Simulation summary

PBEsol gives 2H-copper aluminum oxide (P6_3/mmc, no. 194) an elastic stiffness c33 of 579.4 GPa, an elastic stiffness c44 of 39.39 GPa, a VRH Poisson's ratio of 0.302, a vL (polycrystal) of 7.550 km s⁻¹, an aggregate shear-wave velocity VS of 4.023 km s⁻¹ and a Debye temperature ΘD from the average sound velocity of 623.1 K.

PBE gives MnFeGa2F10 (C2/m, no. 12) (+1.5% isotropic strain within the (001) plane) a calculated E_gap of 0.7 eV.

PBEsol predicts that a sheet of WCrO6 has a mean nearest-neighbour (NN) spacing of 1.718 Å, a vertical distance between the top and bottom atoms of 6.086 Å, a lattice parameter along the a axis of 3.581 Å, a length of lattice vector b of 3.837 Å and a mean Cr-site bond distance (CN = 5) of 1.834 Å.

HSE06@PBE predicts that HfF2I2 (Cmmm, no. 65) has a calculated E_gap of 2.7 eV.

PET-MAD-S 1.6 (machine-learned potential) predicts that TaNb6P7 (R-3m, no. 166) has a Hill shear modulus of 57.03 GPa, an E_Hill of 151.2 GPa, an elastic stiffness c11 of 225.6 GPa, an elastic stiffness c12 of 99.95 GPa, an elastic stiffness c13 of 112.6 GPa and an elastic stiffness c33 of 197.7 GPa.

PBEsol predicts that TaNbO4 (Cmmm) (at 6 GPa) has a lattice parameter along the a axis of 6.924 Å, a length of lattice vector b of 6.930 Å, a lattice constant c of 2.851 Å, a calculated density of 8.201 g/cc, a mean nearest-neighbour (NN) spacing of 1.993 Å and a minimum distance from O to its nearest neighbors of 1.985 Å.

PBE gives Ni2STe (P-6m2, no. 187) a calculated density of 7.140 g/cc, a mean nearest-neighbour (NN) spacing of 2.501 Å, a lattice parameter along the a axis of 3.760 Å and a mean Ni-site bond distance (CN = 7) of 2.528 Å.

PBE gives TaNb4CN4 (Amm2, no. 38) (under 12 GPa) a calculated E_gap of 0.0 eV.

LDA gives AlSc3O6 (Cm, no. 8) an orientationally averaged effective hole mass (harmonic average) of 2.461 m0.

PBE gives hexagonal niobium diboride a ρλ figure of merit for basal-plane transport of 6.110 10⁻¹⁶ Ω m² and a ρλ along the c-axis of 5.879 10⁻¹⁶ Ω m².

PBE predicts that YAl3InN5 (Imm2) (on the lattice of YSc3InN5) (remark: doubtful) has an orientationally averaged effective hole mass (harmonic average) of 0.258 m0.

PBEsol gives Fe2Rh3In (P-3m1) (-0.5% biaxial strain in the (11-20) plane) a relative change in the (11-20) interplanar spacing of 0.473 %.

PBE gives MnFePtNi (Pmm2, no. 25) (-1.5% isotropic strain within the (001) plane) a net magnetization of 0.0 μB/atom.

PBE predicts that Na2TaNbO6 (R-3) (-2% uniaxial strain along [0001]) has an energy relative to the unstrained structure of 3.447 meV atom⁻¹ and a uniaxial stress (+ tensile, − compressive) of -4.224 GPa.

PBE gives W3MoO12 (Pmm2, no. 25) (under uniaxial strain of -2.4% in the [010] direction) a calculated lowest direct bandgap of 0.349 eV.

PET-OMat-S (machine-learned potential) gives ScInN2 (R-3m) (+2.4% biaxial strain in the (0001) plane) an average volume per atom of 13 Å³/atom.

PET-OMAD-S (machine-learned potential) predicts that γ-TaNO (under biaxial strain of +1.6% in the (001) plane, other dimensions fixed) has an energy relative to the unstrained structure of 11.60 meV atom⁻¹ and a mean in-plane stress σ∥ (positive = tensile) of 8.354 GPa.

LDA predicts that diniobium carbide (Fd-3m, no. 227) (remark: doubtful: the average over energy may be far from the value at the Fermi level itself, and can even change the other way) has a DOS within ~0.4 eV of EF of 0.746 states/eV per atom.

revTPSS predicts that Zr2CN (R-3m, no. 166) (remark: doubtful: the k-mesh, or the interpolation on it, may be too coarse) has a DOS within ~0.2 eV of EF of 0.244 states/eV per atom.

r2SCAN+D3(BJ)-ATM gives Na3AuI4 (R-3m, no. 166) a ΔHf of -1.2 eV atom⁻¹.

PBE predicts that scandium tantalate (P-4m2, no. 115) (under 5 GPa) has an orientationally averaged effective hole mass (harmonic average) of 1.131 m0.

HSE06@PBE gives Na2LiClBr2 (P3m1, no. 156) (-2% isotropic strain within the (0001) plane) a calculated lowest direct bandgap of 5.367 eV.

LDA (VWN) predicts that Zr3GeO8 (C2/m, no. 12) has a me* of 0.63 m0.

r2SCAN predicts that hcp scandium has a DOS within ~0.2 eV of EF of 1.931 states/eV per atom and an average Fermi velocity of 2.367 10⁵ m/s.